First-principles data

formula  system  method  remark  initial-state Zn 2p binding-energy shift caused by the defect (one atom 2.8 Å from the defect's centre) [eV]  initial-state In 3d binding-energy shift caused by the defect (one atom 2.9 Å from the defect's centre) [eV]  initial-state Zn 2p binding-energy shift caused by the defect (one atom 2.9 Å from the defect's centre) [eV]  initial-state In 3d binding-energy shift caused by the defect (one atom 3.0 Å from the defect's centre) [eV]  initial-state O 1s binding-energy shift caused by the defect (mean over 2 atoms 3.0 Å from the defect's centre) [eV]  initial-state O 1s binding-energy shift caused by the defect (one atom 3.1 Å from the defect's centre) [eV]
amorphous SiO2 on amorphous InGaZnO4 (model 2)  interstitial H (charge +1; 5.0 Å into the amorphous InGaZnO4 from the interface; nearest its centre are H at 0.0 Å, O at 1.0 Å and O at 2.0 Å) in a stack  PBEsol on HSE06 geometries  atoms' shifts narrowly missed their lab check; one small model of the interface; includes a wider rearrangement of the stack  0.18  0.09  0.02  0.18  0.11  0.08